Simulation summary

crystal & symmetry & case & method & remark & result \\
\hline
hydroxylated HfO$_2$ (monoclinic) ($\bar{1}$11), 2.3 terminal + 2.3 bridging OH/nm^2 & - & reaction O-H* + HfCp(NMe2)3 → O-Hf(C5H5)(NMe2)2* + HNMe2 (first ligand exchange), surface cell area 1.31 nm² & rev-vdW-DF2//r2SCAN+rVV10 & r2SCAN+rVV10 missed its lab check on barriers; a barrierless path may exist; a higher saddle may lie on the way; a lower path may exist; other bonds change too & energy barrier of the reverse surface reaction, from adsorbed products 1.09 eV \\
perovskite SrTiO$_3$ with 1 Mg and 2 Nb both substituting for Ti per 4 formula units & - & lowest-energy config. found, stress = 0, SG P1, pseudocubic a ≤ b ≤ c & PBEsol & the same calculation in r2SCAN+rVV10 missed its lab check; functionals disagree on how polar it is; the cell is polar, so this may be a frozen ferroelectric's response; omits the quantum motion that keeps real SrTiO3 non-polar & soft-mode frequency along the a axis 34 1/cm; soft-mode frequency along the b axis 51 1/cm; soft TO mode frequency for E ∥ c 68 1/cm; relative contribution of the soft mode to the lattice dielectric constant along a 0.52; soft-mode share of the b-axis lattice permittivity 0.22; soft-mode fraction of the ionic dielectric constant along c 0.13 \\
Sr-substituted Pbca ZrO$_2$ (antipolar orthorhombic), Sr/(all cations) = 3.12%, compensating O vacancy site fraction = 1.56% & - & -2% biaxial strain relative to the polar phase's (111) plane, lowest-energy orientation for this phase, one Zr$_{31}$SrO$_{63}$ SQS cell & HSE06 on r2SCAN+rVV10 geometries & not checked against measurements & energy relative to the polar orthorhombic Pca2_1 film -16.5 meV per formula unit \\
gas-phase reaction SiI3OC(CH3)(CHC(CH3)(O)) → SiIOC(CH3)(CHC(CH3)(O)) + I2 & - & - & RPBE//PBE0-D3(BJ) & not checked against measurements & molar reaction enthalpy at 298 K 131.5 kJ/mol \\
rutile phase of TiO$_2$ & - & (101) film at 0% biaxial strain, space group I212121, the ideal rutile cell's axes, single domain at 0 K and fixed strain & PBEsol & the same calculation in r2SCAN+rVV10 missed its lab check; its symmetry isn't settled; r2SCAN+rVV10 missed a lab check of how strain shifts anatase's soft mode; undoped rutile TiO2 comes out much too soft & out-of-plane induced polarization at 1 MV/cm (softer sense) 32.40 μC cm⁻²; energy stored per unit volume at a through-thickness field of 1 MV/cm of the softer polarity 10.67 J/cm³ \\
encounter complex for gas-phase conversion of NbCl$_5$ and AlH(CH$_3$)$_2$ into NbHCl$_4$ and Al(CH$_3$)$_2$Cl by ligand exchange & - & singlet state & PBE0-D3(BJ)//ωB97X-D3(BJ) & not checked against measurements & ΔH(298 K) relative to separated reactants -76.7 kJ/mol \\
rhombohedral aluminum fluoride & - & Ge substitutional on Al (Ge$_{Al}$) & HSE06 & the host's gap may be too narrow; this method missed its lab check & transition level ε(+1/−1) measured from the VBM 6.59 eV; transition level ε(+1/−1) measured down from the CBM 3.95 eV \\
tetragonal P42/nmc HfO$_2$ co-doped with Al on 6.25% of cation sites and F on 3.12% of anion sites & - & zero external stress, random alloy modelled by one Hf$_{30}$Al$_2$O$_{62}$F$_2$ SQS & r2SCAN+rVV10 & - & effective CN of Al 4.4; average length of bonds to Al 1.843 angstrom; effective CN of Hf 6.5; average length of bonds to Hf 2.126 angstrom; effective CN of O 3.1; average length of bonds to O 2.103 angstrom \\
gas-phase reaction ZnMe(OSiH3) → ZnMe + OSiH3 & - & - & PBE0-D3(BJ) & - & reactant Zn-O distance to the leaving group 1.759 angstrom; total Wiberg-Mayer bond order to the leaving ligand 0.35; relaxed force constant (1/compliance constant) of the scissile bond 349 N/m; QTAIM charge of the leaving ligand in the reactant -0.69 e; electronic bond dissociation energy without fragment relaxation 458 kJ/mol \\
formation of the AsH$_3$⁺/AlH⁻ ion pair in electron collisions with free AlH(AsH$_3$) molecules & - & - & PBE0-D3(BJ)//ωB97X-D3(BJ) & not checked against measurements; the neutral has a lower form & thermochemical onset at 0 K 9.65 eV \\
In-Zn-O in the amorphous phase (In:Zn at. ratio 1:5) & - & H atom (neighbours Zn at 1.64 Å (which has 3 O), Zn at 1.71 Å (3 O); nearest O at 2.54 and 2.58 Å) at interstitial H (charge -1; as H on metal; nearest metals Zn at 1.6 Å, Zn at 1.7 Å, Zn at 2.4 Å, Zn at 2.6 Å and Zn at 3.1 Å) & HSE06 on r2SCAN geometries & such values missed their lab check, which had only other elements; a learned potential made the glass; usually not the lowest form at this charge & ²H quadrupole coupling constant C_Q 0.081 MHz; η$_Q$ 0.11 \\
amorphous indium gallium zinc oxide with an atomic ratio of In:Ga:Zn = 3:1:1 & - & O atom (neighbours Ga at 1.80 Å (which has 4 O), In at 2.06 Å (4 O), Zn at 2.06 Å (5 O); 3.22 Å from the defect) at an O vacancy (charge 0; the missing O was bonded to 3 In and 1 Ga; nearest metals Ga at 1.6 Å, In at 1.8 Å, In at 2.4 Å, In at 2.7 Å and In at 3.4 Å) & LAK with a full core hole on r2SCAN geometries & such values missed their lab check; a learned potential made the glass & O K-edge absorption onset shift relative to the same atom without the defect -0.03 eV; defect-induced shift of the same atom's O K-edge absorption centroid 0.00 eV \\
SiCl$_2$I$_2$(ads) → SiClI$_2$(ads) + Cl(ads) on C54-TiSi$_2$(131) (Si/Ti termination, a < b < c) & - & - & rev-vdW-DF2 & this method missed its lab check; an adsorbate has partly split; it probably has a faster way to split & E$_a$ from the adsorbed reactant 0.01 eV \\
bulk InAs (F-43m) in which 3.12% of the arsenic sites are occupied by tellurium (impurity density 5.6×10²⁰ cm⁻³) & - & ordered neutral dopants, r2SCAN+rVV10 lattice parameters of the pristine host, spin-orbit coupling neglected & TASK on r2SCAN geometries & not checked against measurements & E$_F$ − E$_C$ (rigid-band approximation, undoped host at the same electron concentration) 1.256 eV; electronic density of states at E$_F$ from the undoped band structure, rigidly filled with the same number of conduction electrons 3.1e+21 per eV per cm³ \\
monoclinic zirconia & - & Al in an interstitial position (Al$_{i}$), optimal growth conditions for doping, Al at -0.49 eV on a chemical-potential scale where the pure element is 0 & r2SCAN with HSE06 band edges + a polaron self-interaction correction & a lower state may be missing; not checked against measurements & charge-state +2 formation energy (E$_F$ at the VB maximum) -4.71 eV \\
GaP (gallium phosphide) & - & Y substitutional on Ga (Y$_{Ga}$), neutral defects at 1e20 cm⁻³ & PBEsol (partly with r2SCAN force constants) + T-matrix and Boltzmann transport & the same calculation in r2SCAN missed its lab check; from a small supercell, whose images affect the defect strongly & relative reduction in κ$_{ph}$ (300 K) 69 %; additional thermal resistivity at 300 K 23 m K/kW \\
GeAsSe & Pnna & F substitutional on Se (F$_{Se}$) & DD-RSH-CAM & a charge may not be stable; this method missed its lab check on levels & zero-phonon line for hole capture in charge state 0 1.30 eV; Franck–Condon shift for hole capture at charge 0 0.70 eV; mean energy of the phonons coupled to hole capture by a centre of charge 0 15 meV; lower-bound Huang-Rhys factor for capture of a hole by the defect with charge 0 46.1; classical barrier for nonradiative hole capture in charge state 0 0.13 eV; emission peak energy for radiative hole capture in charge state 0 0.61 eV \\
ZnO (zinc oxide) & - & Al substitutional on Zn neighboring a missing Zn atom (Al$_{Zn}$–v$_{Zn}$), global-minimum configuration found for each charge state & HSE06 & not checked against measurements & ΔE^f (q = +1, E$_F$ = E$_v$, hydrostatic, ΔV/V$_0$ = -1.5%) 16 meV; ΔE^f (q = +1, E$_F$ = E$_v$, hydrostatic, ΔV/V$_0$ = +1.5%) -35 meV; change in defect formation energy at -2% biaxial strain in the (001) plane for charge state +1, with the Fermi level at the VBM -39 meV; change in defect formation energy at +2% biaxial strain in the (001) plane for charge state +1, with the Fermi level at the VBM -45 meV; strain-induced shift in formation energy for the lowest-energy defect orientation, uniaxial stress along [100], -1% strain, q = +1, E$_F$ = E$_{VBM}$ 12 meV; strain-induced shift in formation energy for the lowest-energy defect orientation, uniaxial stress along [100], +1% strain, q = +1, E$_F$ = E$_{VBM}$ 6 meV \\
amorphous In-Ga-Zn oxide (In:Ga:Zn = 1:4:1) & - & O atom (bonded to 1 In and 2 Ga; 3.22 Å from the defect) at interstitial H (charge -1; as H on metal; nearest metals Ga at 1.6 Å, Ga at 2.9 Å, Ga at 3.1 Å, In at 3.2 Å and In at 3.2 Å) & LAK on r2SCAN geometries & such values missed their lab check; a learned potential made the glass; usually not the lowest form at this charge; includes a lasting rearrangement of the glass & oxygen-17 quadrupolar coupling C_Q 5.28 MHz \\
gas-phase DEA reaction SnOI$_2$ + e⁻ → SnI$_2$ + O⁻ & - & - & B2GP-PLYP-D3(BJ)//ωB97X-D3(BJ) & not checked against measurements & thermochemical onset at 0 K 1.18 eV \\
diamond cubic Si & Fd-3m & Zn on Si's site next to a vacancy of Si, charge -2, spin 1, about C3v symmetry, nucleus: Si with 4 Si at 2.35 to 2.37 Å, 2.37 Å from the atom with the most spin, mean of 6 alike & HSE06 & rough, as it's sensitive to the k-mesh; the isotropic part lacks core polarization & smallest-magnitude principal value of the ²⁹Si hyperfine tensor -5.69 MHz; ²⁹Si A-tensor principal component of second-largest magnitude -6.44 MHz; ²⁹Si HF tensor principal value A$_{ii}$ (largest in magnitude) -12.4 MHz \\
Si(CH$_3$)$_2$(OH) adsorbed on the W (110) facet & - & - & rev-vdW-DF2 & this method missed its lab check & formation energy relative to CH$_4$(g), SiH$_4$(g), H$_2$O(g) and H$_2$(g) -1.99 eV \\
SiHN(CH$_3$)$_2$* decomposition to N(CH$_3$)$_2$* + SiH* on an Si-terminated MnP-type RhSi(011) slab with axes labelled so that b < a < c & - & - & rev-vdW-DF2 & this method missed its lab check; the top lies below the separated reactants or products & E$_a$ from the adsorbed reactant 0.55 eV \\
gaseous NH & - & name: imidogen & ωB97M-V//ωB97X-D3(BJ) & - & weight of N-centered 2p orbitals in the relaxed anion's excess-electron orbital 94 %; excess-electron MO fraction outside the free atoms' occupied AO shells (optimized anion) 6 %; RMS radius of the excess-electron orbital in the relaxed anion 1.4 angstrom \\